Simulation summary

r²SCAN+rVV10 predicts that tetragonal (P4mm) BaTiO3(001) sandwiched between RuO2-terminated SrRuO3(001) electrodes under short-circuit conditions (17 cation planes thick, ending in BaO, cubic perovskite SrRuO3 strained to fit the film, abrupt single-domain model, with Pb in place of all the outermost cations at its top interface, polarized toward the top interface) (remark: not checked against measurements; sensitive to spin; sensitive to spin in the reference capacitor) has a shift in the top-electrode electron injection barrier, referenced to the stoichiometric interface of 0.04 eV.
PBEsol on r²SCAN+rVV10 geometries gives the Ru/o-Hf0.5Zr0.5O2/Ru stack in short circuit ((111)-oriented Pca2_1 film, (0001)-oriented metal) (6 cation planes thick, ordered alloy, hcp Ru strained to fit the film, abrupt single-domain model, polarization counted from cubic fluorite, with 1/4 O removed for each outermost cation at its top interface, polarized away from the top interface) (remark: not checked against measurements) a shift in the top-electrode electron injection barrier, referenced to the stoichiometric interface of -0.14 eV.
TASK on r²SCAN+rVV10 geometries gives the W/o-Hf0.5Zr0.5O2/W stack in short circuit ((001)-oriented Pca2_1 film, (110)-oriented metal) (8 cation planes thick, ordered alloy, bcc W strained to fit the film, abrupt single-domain model, polarization counted from cubic fluorite, with Ti in place of all the outermost cations at its top interface, polarized away from the top interface) (remark: not checked against measurements) a shift in the top-electrode electron injection barrier, referenced to the stoichiometric interface of 0.22 eV.
PBEsol on r²SCAN+rVV10 geometries predicts that the TiN/o-Hf0.5Zr0.5O2/TiN stack in short circuit ((001)-oriented Pca2_1 film, Ti-terminated (111) electrodes) (8 cation planes thick, ordered alloy, rock-salt TiN strained to fit the film, abrupt single-domain model, polarization counted from cubic fluorite, with 1 O added for each outermost cation at its top interface, polarized toward the top interface) (remark: not checked against measurements; a band edge is near the Fermi level in r2SCAN+rVV10, so carriers may spill into the film; the reference film became distorted at an interface) has a shift in the top-electrode electron injection barrier, referenced to the stoichiometric interface of -0.20 eV.
TASK on r²SCAN+rVV10 geometries gives the Mo/o-Hf0.5Zr0.5O2/Mo stack in short circuit ((001)-oriented Pca2_1 film, (110)-oriented metal) (8 cation planes thick, ordered alloy, bcc Mo strained to fit the film, abrupt single-domain model, polarization counted from cubic fluorite, with 1/2 O removed and 1/2 F added for each outermost cation at its top interface, polarized toward the top interface) (remark: not checked against measurements) a shift in the top-electrode electron injection barrier, referenced to the stoichiometric interface of 0.14 eV.
LDA on r²SCAN+rVV10 geometries gives a wurtzite Al0.67Sc0.33N(0001) capacitor with short-circuited Al(111) electrodes (8 cation planes thick, ordered alloy with zigzag chains of the rarer cation, fcc Al strained to fit the film, abrupt single-domain model, with 1/3 F added for each outermost cation at its top interface, polarized toward the top interface) (remark: not checked against measurements; an electrode reconstructed; an electrode reconstructed in the reference capacitor) a shift in the top-electrode electron injection barrier, referenced to the stoichiometric interface of -0.41 eV.
r²SCAN+rVV10 gives a wurtzite Al0.67Sc0.33N(0001) capacitor with short-circuited Pt(111) electrodes (8 cation planes thick, ordered alloy with zigzag chains of the rarer cation, fcc Pt strained to fit the film, abrupt single-domain model, with 1/3 N removed for each outermost cation at its top interface, polarized toward the top interface) (remark: not checked against measurements) a shift in the top-electrode electron injection barrier, referenced to the stoichiometric interface of -1.90 eV.